We ran r2SCAN+rVV10 on GaCl3 adsorbed on OH-terminated amorphous HfO2 (6.7 OH nm⁻²) (undissociated, 0.84 molecules/nm²) (remark: one small patch, and a learned potential made the glass; a bond of the surface opens) and found that its energy cost of deforming the surface to its adsorbed geometry is 0.95 eV, its deformation energy of the adsorbate is 0.72 eV, its interaction energy (E_int) of the distorted fragments, adsorbate and surface is -4.06 eV, its E_ads,nl (nonlocal dispersion part of the adsorption energy) is -0.39 eV, its change in zero-point energy upon adsorption is 0.03 eV and its highest adsorbate harmonic frequency is 396 1/cm.

We ran r2SCAN+rVV10 on H2S adsorbed on fluorinated α-Al2O3(1-102), with 8.2 terminal F and 8.2 bridging F per nm² (coverage 0.82 per nm², intact) (remark: the surface is metastable, as it has a lower form; a bond of the surface opens) and found that its energy cost of deforming the surface to its adsorbed geometry is 1.74 eV, its deformation energy of the adsorbate is 0.01 eV, its interaction energy (E_int) of the distorted fragments, adsorbate and surface is -2.21 eV, its E_ads,nl (nonlocal dispersion part of the adsorption energy) is -0.17 eV, its change in zero-point energy upon adsorption is 0.11 eV and its highest adsorbate harmonic frequency is 2598 1/cm.

When HfCp2Me2 adsorbed on bare β-Mo2N(001) (undissociated, 0.69 molecules/nm²) is calculated with r2SCAN+rVV10 (remark: partly dissociated, with a bond stretched by over 18%; the surface is metastable, as it has a lower form), the energy cost of deforming the surface to its adsorbed geometry is 0.96 eV, the deformation energy of the adsorbate is 6.80 eV, the interaction energy (E_int) of the distorted fragments, adsorbate and surface is -10.29 eV and the E_ads,nl (nonlocal dispersion part of the adsorption energy) is -1.29 eV.

When EtI adsorbed on Si(100)-(2×1), with one OH and one H on each dimer, and every OH on the same side of the row (undissociated, 0.85 molecules/nm²) is calculated with r2SCAN+rVV10, the energy cost of deforming the surface to its adsorbed geometry is 0.06 eV, the deformation energy of the adsorbate is 0.00 eV, the interaction energy (E_int) of the distorted fragments, adsorbate and surface is -0.50 eV and the E_ads,nl (nonlocal dispersion part of the adsorption energy) is -0.24 eV.

We ran r2SCAN+rVV10 on F* on clean α-MoO3(010) (0.77 adsorbates per nm²) and found that its energy cost of deforming the surface to its adsorbed geometry is 1.47 eV, its interaction energy (E_int) of the distorted fragments, adsorbate and surface is -2.35 eV, its E_ads,nl (nonlocal dispersion part of the adsorption energy) is -0.12 eV, its change in zero-point energy upon adsorption is 0.06 eV and its highest adsorbate harmonic frequency is 499 1/cm.

We ran r2SCAN+rVV10 on C2H6 adsorbed on Ru(0001), with a full layer of H in fcc hollows (coverage 0.99 per nm², intact) and found that its energy cost of deforming the surface to its adsorbed geometry is 0.00 eV, its deformation energy of the adsorbate is 0.00 eV, its interaction energy (E_int) of the distorted fragments, adsorbate and surface is -0.23 eV and its E_ads,nl (nonlocal dispersion part of the adsorption energy) is -0.18 eV.

We ran r2SCAN+rVV10 on AlMe2Cl adsorbed on α-quartz SiO2(10-10) with 7.6 vicinal silanols per nm² (coverage 0.76 per nm², intact) and found that its energy cost of deforming the surface to its adsorbed geometry is 0.44 eV, its deformation energy of the adsorbate is 0.34 eV, its interaction energy (E_int) of the distorted fragments, adsorbate and surface is -2.21 eV and its E_ads,nl (nonlocal dispersion part of the adsorption energy) is -0.31 eV.

We ran r2SCAN+rVV10 on N2(ads) on TiN(111) with NH termination, one NH on every next nitrogen lattice site (undissociated, 1.08 molecules/nm²) (remark: an idealized termination) and found that its energy cost of deforming the surface to its adsorbed geometry is 0.00 eV, its deformation energy of the adsorbate is 0.00 eV, its interaction energy (E_int) of the distorted fragments, adsorbate and surface is -0.12 eV, its E_ads,nl (nonlocal dispersion part of the adsorption energy) is -0.09 eV, its change in zero-point energy upon adsorption is 0.01 eV and its highest adsorbate harmonic frequency is 2398 1/cm.

When PF3 adsorbed on the clean Cu(111) surface (undissociated, 1.14 molecules/nm²) is calculated with r2SCAN+rVV10, the energy cost of deforming the surface to its adsorbed geometry is 0.03 eV, the deformation energy of the adsorbate is 0.01 eV, the interaction energy (E_int) of the distorted fragments, adsorbate and surface is -1.08 eV, the E_ads,nl (nonlocal dispersion part of the adsorption energy) is -0.27 eV, the change in zero-point energy upon adsorption is 0.04 eV and the highest adsorbate harmonic frequency is 865 1/cm.

When thiophene adsorbed on diamond(100)-(2×1), with one H on each dimer atom (undissociated, 0.99 molecules/nm²) is calculated with r2SCAN+rVV10, the energy cost of deforming the surface to its adsorbed geometry is 0.00 eV, the deformation energy of the adsorbate is 0.00 eV, the interaction energy (E_int) of the distorted fragments, adsorbate and surface is -0.37 eV and the E_ads,nl (nonlocal dispersion part of the adsorption energy) is -0.28 eV.

When CoCp(CO)2 adsorbed on bare CoSi2(111), ending in a Si-Co-Si trilayer (undissociated, 0.91 molecules/nm²) is calculated with r2SCAN+rVV10 (remark: partly dissociated, with a bond stretched by over 18%), the energy cost of deforming the surface to its adsorbed geometry is 0.71 eV, the deformation energy of the adsorbate is 2.10 eV, the interaction energy (E_int) of the distorted fragments, adsorbate and surface is -4.65 eV and the E_ads,nl (nonlocal dispersion part of the adsorption energy) is -0.64 eV.

When HCl adsorbed on fluorinated rutile TiO2(110), with 5.2 terminal F and 5.2 bridging F per nm² (coverage 0.87 per nm², intact) is calculated with r2SCAN+rVV10 (remark: the surface is metastable, as it has a lower form), the energy cost of deforming the surface to its adsorbed geometry is 0.01 eV, the deformation energy of the adsorbate is 0.00 eV, the interaction energy (E_int) of the distorted fragments, adsorbate and surface is -0.23 eV, the E_ads,nl (nonlocal dispersion part of the adsorption energy) is -0.10 eV, the change in zero-point energy upon adsorption is 0.03 eV and the highest adsorbate harmonic frequency is 2905 1/cm.

We ran r2SCAN+rVV10 on CO adsorbed on fluorinated bixbyite Y2O3(111) with 3.1 bridging F per nm² (undissociated, 0.52 molecules/nm²) and found that its energy cost of deforming the surface to its adsorbed geometry is 0.02 eV, its deformation energy of the adsorbate is 0.00 eV, its interaction energy (E_int) of the distorted fragments, adsorbate and surface is -0.46 eV, its E_ads,nl (nonlocal dispersion part of the adsorption energy) is -0.10 eV, its change in zero-point energy upon adsorption is 0.04 eV and its highest adsorbate harmonic frequency is 2217 1/cm.

We ran r2SCAN+rVV10 on CO adsorbed on a bare NiAl(110) slab (undissociated, 1.08 molecules/nm²) and found that its energy cost of deforming the surface to its adsorbed geometry is 0.22 eV, its deformation energy of the adsorbate is 0.02 eV, its interaction energy (E_int) of the distorted fragments, adsorbate and surface is -1.68 eV, its E_ads,nl (nonlocal dispersion part of the adsorption energy) is -0.13 eV, its change in zero-point energy upon adsorption is 0.07 eV and its highest adsorbate harmonic frequency is 2052 1/cm.

When atomic O adsorbed on W(110), with half a layer of O in threefold hollows (2×1) (0.88 adsorbates per nm²) is calculated with r2SCAN+rVV10 (remark: a bond of the surface opens), the energy cost of deforming the surface to its adsorbed geometry is 0.64 eV, the interaction energy (E_int) of the distorted fragments, adsorbate and surface is -7.51 eV, the E_ads,nl (nonlocal dispersion part of the adsorption energy) is -0.13 eV, the change in zero-point energy upon adsorption is 0.08 eV and the highest adsorbate harmonic frequency is 556 1/cm.

When NO adsorbed on single-layer MoS2 without a substrate (undissociated, 0.72 molecules/nm²) is calculated with r2SCAN+rVV10, the energy cost of deforming the surface to its adsorbed geometry is 0.00 eV, the deformation energy of the adsorbate is 0.00 eV, the interaction energy (E_int) of the distorted fragments, adsorbate and surface is -0.13 eV, the E_ads,nl (nonlocal dispersion part of the adsorption energy) is -0.09 eV, the change in zero-point energy upon adsorption is 0.02 eV and the highest adsorbate harmonic frequency is 1917 1/cm.

We ran r2SCAN+rVV10 on SiH2(NEt2)2 adsorbed on bare C54-TiSi2(001) (undissociated, 0.64 molecules/nm²) (remark: partly dissociated, with a bond stretched by over 18%; the thin slab distorts; the surface is metastable, as it has a lower form) and found that its energy cost of deforming the surface to its adsorbed geometry is 0.56 eV, its deformation energy of the adsorbate is 4.95 eV, its interaction energy (E_int) of the distorted fragments, adsorbate and surface is -7.23 eV and its E_ads,nl (nonlocal dispersion part of the adsorption energy) is -0.86 eV.

When AlMe3 adsorbed on 4H-SiC(0001), with one OH on each top Si atom (coverage 1.02 per nm², intact) is calculated with r2SCAN+rVV10 (remark: an idealized termination), the energy cost of deforming the surface to its adsorbed geometry is 0.29 eV, the deformation energy of the adsorbate is 0.48 eV, the interaction energy (E_int) of the distorted fragments, adsorbate and surface is -1.61 eV and the E_ads,nl (nonlocal dispersion part of the adsorption energy) is -0.36 eV.

When Ge(100)-(2×1) with one H on each dimer atom and adsorbed HF (undissociated, 0.78 molecules/nm²) is calculated with r2SCAN+rVV10, the energy cost of deforming the surface to its adsorbed geometry is 0.01 eV, the deformation energy of the adsorbate is 0.00 eV, the interaction energy (E_int) of the distorted fragments, adsorbate and surface is -0.25 eV, the E_ads,nl (nonlocal dispersion part of the adsorption energy) is -0.08 eV, the change in zero-point energy upon adsorption is 0.04 eV and the highest adsorbate harmonic frequency is 3825 1/cm.

When CO2 adsorbed on bare Si0.5Ge0.5(100), with buckled dimers (p(2×2)) (coverage 0.82 per nm², intact) is calculated with r2SCAN+rVV10 (remark: one random arrangement of the alloy), the energy cost of deforming the surface to its adsorbed geometry is 0.52 eV, the deformation energy of the adsorbate is 3.33 eV, the interaction energy (E_int) of the distorted fragments, adsorbate and surface is -4.61 eV, the E_ads,nl (nonlocal dispersion part of the adsorption energy) is -0.14 eV, the change in zero-point energy upon adsorption is 0.01 eV and the highest adsorbate harmonic frequency is 1829 1/cm.